Computed values

| Compound | Case | Method | Remark | Oxygen-17 isotropic hyperfine coupling (HFC) [MHz] | Principal ¹⁷O HFCC (smallest in magnitude) [MHz] | ¹⁷O hyperfine principal value (intermediate in magnitude) [MHz] | Principal ¹⁷O hyperfine coupling constant of largest magnitude [MHz] |
|---|---|---|---|---|---|---|---|
| a-InGaO (In:Ga = 1:2) | O atom (neighbours Ga at 1.86 Å (which has 4 O), Ga at 1.88 Å (3 O), Ga at 2.00 Å (5 O); 3.51 Å from the defect) at an O vacancy holding one H (charge 0; as H on metal; the missing O was bonded to 2 In and 2 Ga; nearest metals Ga at 1.8 Å, In at 2.0 Å, In at 2.3 Å, Ga at 2.5 Å and Ga at 3.7 Å) | LAK on r²SCAN geometries | not checked against measurements; a learned potential made the glass; it may ionize in a larger cell; this form is never the stable one in HSE06 | -48.0 | -37.3 | -37.6 | -69.0 |